Simulation summary

Compound  Case  Method  Remark  Result
defective anatase TiO<sub>2</sub> (12 f.u. cell, 4 Ti → V, 1 Ti vacancy)  energetically preferred among sampled configurations, mechanically free, P1 structure, axes a ≤ b of the anatase parent cell  PBEsol on r²SCAN+rVV10 geometries  not checked against measurements  mean Born effective charge of Ti along a 6.44 e; mean Born effective charge of Ti along b 6.32 e; mean Born effective charge of Ti along c 5.74 e; mean Born effective charge of V along a 6.23 e; mean Born effective charge of V along b 6.05 e; mean Born effective charge of V along c 5.32 e
perovskite BaTiO3 with 1 La for Ba and 1 N for O in 8 formula units  lowest arrangement found, stress-free, space group Cm, pseudocubic axes a ≤ b ≤ c  PBEsol on r²SCAN+rVV10 geometries  not checked against measurements  mean Born effective charge of Ti along a 6.47 e; mean Born effective charge of Ti along b 6.47 e; mean Born effective charge of Ti along c 6.07 e; mean Born effective charge of O along a -3.17 e; mean Born effective charge of O along b -3.17 e; mean Born effective charge of O along c -2.89 e
(Nd, Al) co-substituted perovskite BaTiO<sub>3</sub> (1 Nd on Ba sites and 1 Al on Ti sites per 8 formula units)  one quasirandom cell at its zero-stress lattice parameters, R3m space group, pseudocubic axes ordered a ≤ b ≤ c  PBEsol on r²SCAN+rVV10 geometries  not checked against measurements  mean Born effective charge of Ti along a 6.40 e; mean Born effective charge of Ti along b 6.40 e; mean Born effective charge of Ti along c 6.40 e; mean Born effective charge of Al along a 4.01 e; mean Born effective charge of Al along b 4.01 e; mean Born effective charge of Al along c 4.01 e